Computed values

- In-Zn-O in the amorphous phase (In:Zn at. ratio 1:3), Zn atom (neighbours O at 1.93, 2.01, 2.03 and 2.07 Å; H at 2.02 Å; nearest metal Zn at 2.86 Å; 2.02 Å from the defect) at interstitial H (charge 0; as H on metal; nearest metals Zn at 1.7 Å, Zn at 2.0 Å, Zn at 2.0 Å, Zn at 2.7 Å and Zn at 3.1 Å): LAK on r2SCAN geometries (remark: a learned potential made the glass; the structure isn't a minimum in HSE06; the isotropic part lacks core polarization; this form is never the stable one in HSE06) isotropic ⁶⁷Zn hyperfine coupling -21.6 MHz, principal ⁶⁷Zn hyperfine value (smallest in size) -17.2 MHz, principal ⁶⁷Zn hyperfine value (middle in size) -22.3 MHz, principal ⁶⁷Zn hyperfine value (largest in size) -25.2 MHz
- amorphous In-Ga-Zn oxide (In:Ga:Zn = 5:1:6), Zn atom (neighbours O at 1.94, 1.96, 2.01 and 2.03 Å; H at 1.80 Å; nearest metal Zn at 2.85 Å; 1.8 Å from the defect) at interstitial H (charge 0; as H on metal; nearest metals Zn at 1.8 Å, Zn at 1.8 Å, In at 2.1 Å, Zn at 2.9 Å and In at 3.5 Å): LAK on r2SCAN geometries (remark: a learned potential made the glass; the structure isn't a minimum in HSE06; the isotropic part lacks core polarization; this form is never the stable one in HSE06) isotropic ⁶⁷Zn hyperfine coupling -40.0 MHz, principal ⁶⁷Zn hyperfine value (smallest in size) -28.5 MHz, principal ⁶⁷Zn hyperfine value (middle in size) -37.2 MHz, principal ⁶⁷Zn hyperfine value (largest in size) -54.2 MHz
- Ga-Zn-O in the amorphous phase (Ga:Zn at. ratio 1:1), Zn atom (neighbours O at 1.90, 1.91, 2.05 and 2.07 Å; nearest metal Ga at 2.81 Å; 2.26 Å from the defect) at an O vacancy (charge +1; the missing O was bonded to 1 Ga and 2 Zn; nearest metals Ga at 1.6 Å, Zn at 1.8 Å, Zn at 2.3 Å, Ga at 3.1 Å and Ga at 3.5 Å): LAK on r2SCAN geometries (remark: not checked against measurements; a learned potential made the glass; the isotropic part lacks core polarization; this form is never the stable one in HSE06) isotropic ⁶⁷Zn hyperfine coupling -12.0 MHz, principal ⁶⁷Zn hyperfine value (smallest in size) -10.7 MHz, principal ⁶⁷Zn hyperfine value (middle in size) -11.4 MHz, principal ⁶⁷Zn hyperfine value (largest in size) -13.9 MHz
- amorphous In-Ga-Zn-O (In:Ga:Zn = 2:1:3), Zn atom (neighbours O at 1.90, 2.01, 2.01 and 2.07 Å; nearest metal Zn at 2.96 Å; 4.96 Å from the defect) at an O vacancy (charge +1; the missing O was bonded to 2 In and 2 Zn; nearest metals Zn at 2.0 Å, In at 2.1 Å, In at 2.4 Å, Zn at 2.8 Å and In at 3.4 Å): r2SCAN (remark: not checked against measurements; a learned potential made the glass; it may ionize in a larger cell; the isotropic part lacks core polarization; this form is never the stable one in HSE06) isotropic ⁶⁷Zn hyperfine coupling 24.6 MHz, principal ⁶⁷Zn hyperfine value (smallest in size) 23.9 MHz, principal ⁶⁷Zn hyperfine value (middle in size) 24.0 MHz, principal ⁶⁷Zn hyperfine value (largest in size) 25.9 MHz